Computed values

Within r²SCAN, Y2WO6 (P212121) is found to have a high-frequency dielectric constant ε∞ of 4.30, an ε0 − ε∞ of 13.8, an index of refraction of 2.07, a birefringence magnitude of 0.034, a sub-gap reflectivity R of 0.122 and an optical polarizability of 14.6 Å³ per formula unit.
beta-copper tetraiodomercurate (I-42m) was studied in r2SCAN+rVV10 and r2SCAN (remark: signs depend on the cell's orientation), where its piezoelectric constant e14 equals -0.25 C/m2 and its piezoelectric constant e36 equals -0.26 C/m2.
Within r2SCAN+U, gamma-MnO2 (C2/m) (at 600 K) is found to have a phonon thermal conductivity along the a axis of 17 W m⁻¹ K⁻¹, a b-direction phonon thermal conductivity kph of 40 W m⁻¹ K⁻¹ and a lattice thermal conductivity κl in the c direction of 15 W m⁻¹ K⁻¹.
monoclinic Sn3(P2O7)2 (P21/c) (absolute temperature 600 K) was studied in r²SCAN, where its phonon thermal conductivity along the a axis equals 0.93 W m⁻¹ K⁻¹, its b-direction phonon thermal conductivity kph equals 0.85 W m⁻¹ K⁻¹ and its lattice thermal conductivity κl in the c direction equals 0.95 W m⁻¹ K⁻¹.